Calculated properties

PbAc2I2 in R-3m / rev-vdW-DF2 / density: 6.92 g/cm³
ZnInAlSe4 in R3m / r²SCAN+rVV10 / density: 5.06 g/cm³ / energy above competing phases: 86 meV/atom / cohesive energy: 3.47 eV/atom
wakefieldite (YVO4) / r²SCAN+rVV10 / density: 4.28 g/cm³ / energy above competing phases: -194 meV/atom / cohesive energy: 6.78 eV/atom [lab value: density = 4.22 g/cm³ (298 K)]
SrGa4 in I4/mmm / GGA-PBE / density: 5.58 g/cm³ / energy above competing phases: -49 meV/atom / cohesive energy: 2.84 eV/atom / states at Fermi level: 0.24 per eV per atom